DFT results

Formula & Space group & System & Theory & Remark & Result & observed \\
\hline
SrTlO2Br & P21/m & (010) surface, 8.7 Å film & HSE03 & - & calculated minimum direct energy gap 3.254 eV & - \\
laurionite-type BaClHO (010) & - & thickness t = 9.5 Å & vdW-DF-cx & - & calculated minimum direct energy gap 5.166 eV & - \\
O8Ru3Sr2 (110) & C2/m, no. 12 & thickness t = 5.4 Å & AM05 & - & mean density of states in a window of roughly ±0.2 eV centred on EF 0.733 states/eV per atom; spin polarization near the Fermi level -1.84 %; largest local spin magnetic moment μ_spin 0.574 μ_B & - \\
FeNi4Pd (100) & C2/m, no. 12 & thickness t = 11.3 Å & MACE-MPA-0 (machine-learned potential) & - & surface energy per unit area 2.35 J/m2 & - \\
Ba2RhPdGa & P4/nmm & - & r2SCAN & - & mean density of states in a window of roughly ±0.4 eV centred on EF 0.420 states/eV per atom & - \\
S6Sn2Te & P-31m, no. 162 & 2D slab, 2L & rev-vdW-DF2 & - & calculated VBM–CBM gap 1.06 eV & - \\
Al4N2PAs & P3m1 & (11-20) surface, 5.3 Å film & r2SCAN & - & surface energy per unit area 0.67 J/m2 & - \\
Al3As4Ga4P3 & Cm, no. 8 & Hg substitutional on Al (HgAl) (next to 2 As and 2 P), site fraction 1/6 & r²SCAN+D4 & doubtful & M_tot per cell 0.444 μ_B; largest local spin magnetic moment μ_spin 0.052 μ_B & - \\
Ti & P6/mmm & (10-11) surface, 20.5 Å film & HSE06 & - & work function φ 4.02 eV & Ti (P63/mmc): work function = 4.1 eV (approximate value, photoelectric threshold) \\
Ir7Zr & Fm-3m, no. 225 & neutral H in an interstitial position (H_{i}), Ir-rich limit, 32-atom supercell & mBEEF & doubtful: it includes the strain energy of another functional's geometry & defect formation energy 0.73 eV & - \\
KS2Sc (11-20) & R-3m, no. 166 & thickness t = 5.7 Å & HSE06 & - & surface energy per unit area 0.69 J/m2 & - \\
ZrNiBi & F-43m & - & HSE06 & doubtful: it includes the strain energy of another functional's geometry & formation energy from the elements -0.45 eV per atom & - \\
PtPd3P & C2/m & - & r2SCAN & - & mean density of states in a window of roughly ±0.4 eV centred on EF 0.439 states/eV per atom & - \\
Au2Ti & I4/mmm, no. 139 & - & optB88-vdW+SOC & - & mean density of states in a window of roughly ±0.4 eV centred on EF 0.720 states/eV per atom; largest local spin magnetic moment μ_spin 0.278 μ_B; magnitude of the largest atomic orbital magnetic moment 0.051 μ_B & - \\
L12 InPt3 & - & Au substitutional on Pt (AuPt), site fraction 1/24 & MACE-MPA-0 (machine-learned potential) & - & substitution energy E_sub 0.31 eV & - \\
CaGa4Ni & Pmma, no. 51 & neutral vacant Ga site (VGa) (next to 2 Ca, 8 Ga and 2 Ni), pure-element reservoirs, 24-atom supercell & HSE06 & doubtful: it includes the strain energy of another functional's geometry & defect formation energy 0.07 eV & - \\